First-principles data

Within PBEsol+DMFT, cubic HfMnIrRh in F-43m, No. 216 is found to have a largest lasting moment of a d shell in the paramagnet of 4.016 μB and a largest instantaneous moment of a d shell of 4.109 μB.
Zr2TiC3 in Immm was studied in r2SCAN, where its electron-phonon coupling constant λ equals 0.250 and its electrons' mean free path at 300 K equals 15.41 nm.